1. c-Si, pair made of a nickel interstitial defect and substitutional nitrogen, net spin 1 μB at charge 0 and 0 μB at charge -1: DD-r2SCAN (remark: such barriers missed their lab check, and real ones can be far lower) Marcus capture barrier (electron capture at charge 0) 0.56 eV, Marcus capture barrier (hole capture at charge -1) 0.25 eV
2. amorphous GaZnO_x (Ga/Zn = 2/1), O atom (bonded to 2 Ga and 2 Zn; to 2 Ga and 1 Zn without the defect; 3.75 Å from the defect) at an O vacancy with one H 2.0 Å away (charge -1; as H on metal; the missing O was bonded to 2 Ga and 2 Zn; the metals nearest to the vacant site are Ga at 1.5 Å, Zn at 1.6 Å, Ga at 2.0 Å, Zn at 2.7 Å and Zn at 2.8 Å): LAK on r2SCAN geometries (remark: such values missed their lab check; a learned potential made the glass; metals trap two of the electrons; the sign means little, as η is near 1) quadrupole coupling C_Q of ¹⁷O -3.05 MHz
3. clean monoclinic HfO$_2$(001) substrate after N$_2$O adsorption, coverage 0.95 per nm², intact: HSE06-D3//r2SCAN+rVV10 (remark: the surface is metastable, as it has a lower form) adsorption energy (negative if bound) -0.71 eV
4. initially bare Au(111), after adsorbing 1.1 O per nm², 0.87 nm² cell: rev-vdW-DF2//r2SCAN+rVV10 (remark: r2SCAN+rVV10 missed its lab check on level shifts) work function 5.63 eV, change in work function from the unmodified surface 0.19 eV
5. rutile SnO2 [P42/mnm], Ta migration by the vacancy mechanism, path: the lowest for long-range travel along one line, on Sn's site, paired with a vacancy of Sn, charge -3: HSE06 (remark: not checked against measurements) lowest principal value of the saddle's elastic dipole less the ground state's orientation average (positive if it expands the crystal) -9.6 eV, middle principal value of the saddle's elastic dipole less the ground state's orientation average (positive if it expands the crystal) -2.4 eV, highest principal value of the saddle's elastic dipole less the ground state's orientation average (positive if it expands the crystal) 20.0 eV
6. decomposition of surface-bound HCOOH to surface-bound CHOH and O on Mo(110) with 1.7 coadsorbed C$_6$H$_6$ per nm², 1.75 nm² cell: optB88-vdW//rev-vdW-DF2 (remark: the same calculation in rev-vdW-DF2 missed its lab check on clean surfaces' barriers; the barrier may be too high, as the path starts above the reactants' lowest state; any barrier to entering the layer is left out) energy of the transition state relative to the gas-phase reactant -1.26 eV
7. wet chemical oxidation of the Si-Si bond in silicon (cluster model Si(SiH$_3$)F$_2$-SiH$_3$) by aqueous HO$_2$⁻, 1 further explicit water, etchant at 1 mol/L, multistep oxidation: PBE0-D3(BJ)/SMD//B3LYP-D4 (remark: this method missed its lab check; with so few waters the separated reactants lie too high, so the etchant seems too reactive) Gibbs energy of the fourth transition state relative to the separated reactants (2 Si-O bonds form, Si-Si breaks, O-O breaks and H transfer, 25 °C) -40.1 kJ/mol, Gibbs energy of the product complex relative to the separated reactants (25 °C) -581.4 kJ/mol
8. a regular O atom near the interface of amorphous SiO2 on rutile SnO2(101), 1.9 Å into the amorphous SiO2 from interface 1, total charge +1, reaction: O-H → H on another O, sought towards the channel's middle: HSE06 (remark: one path at one site in one model; a route with other bond changes is lower; not checked against measurements) forward barrier 1.08 eV, reverse barrier 0.33 eV